Task: estimate the G0W0@ωB97X-D3(BJ)//ωB97X-D3(BJ) result for gaseous SnMe2(OMe) (name: methoxodimethyltin) (remark: not checked against measurements).
Answer: binding energy of the occupied level numbered 13 from the HOMO, degenerate sets counted once 15.0 eV, binding energy of the occupied level numbered 14 from the HOMO, degenerate sets counted once 16.0 eV, binding energy of the occupied level numbered 15 from the HOMO, degenerate sets counted once 21.5 eV, binding energy of the occupied level numbered 16 from the HOMO, degenerate sets counted once 22.2 eV, binding energy of the occupied level numbered 17 from the HOMO, degenerate sets counted once 22.5 eV and binding energy of the occupied level numbered 18 from the HOMO, degenerate sets counted once 29.6 eV